DFT results

According to optB88-vdW//rev-vdW-DF2, the reaction Mo(CH2CHCH2)Cp(CO)2(g) + 1/3 CH3OH(g) → Mo(s) + 8/3 CH2CCH2(g) + 1/3 HCHO(g) + 2 CO(g) (remark: this method missed its lab check, putting depositions too far uphill) has an electronic contribution to the reaction energy of 5.80 eV, a free energy change of the reaction at 200 °C, 1 bar of each gas of 2.49 eV, a free energy change of the reaction at 300 °C, 1 bar of each gas of 1.88 eV and a free energy change of the reaction at 400 °C, 1 bar of each gas of 1.28 eV.

At the rev-vdW-DF2 level, the reaction Ru(C6H6)(chd)(g) + SiH3CH3(g) → RuSi(s) + 13/6 C6H6(g) + 7/2 H2(g) (chd: 1,3-cyclohexadiene) (remark: this method missed its lab check, putting depositions too far uphill) shows an electronic contribution to the reaction energy of -1.61 eV, a free energy change of the reaction at 200 °C, 1 bar of each gas of -4.13 eV, a free energy change of the reaction at 300 °C, 1 bar of each gas of -4.56 eV and a free energy change of the reaction at 400 °C, 1 bar of each gas of -4.99 eV.